DFT-PBEsol gives hexagonal Na₂HfF₆ (space group P6̄2m, hexagonal) a calculated bandgap of 7.28 eV.